According to hybrid DFT (HSE06), Nb on W's site beside N on Se's site in free-standing monolayer 2H-WSe2 (remark: a lower bound, as the guest's own compounds aren't counted; not checked against measurements) has a defect formation energy (DFE) for charge state 0 (W-rich, Nb source: bcc Nb, N source: N2 gas) of -0.52 eV and a defect formation energy (DFE) for charge state 0 (Se-rich, Nb source: bcc Nb, N source: N2 gas) of -1.50 eV.
According to hybrid DFT (HSE06), Ni_S point defect in suspended monolayer 2H-MoS2 (remark: a hybrid suits the metal reservoir poorly; not checked against measurements) has a formation energy when neutral (from fcc Ni and α-S) of 3.20 eV.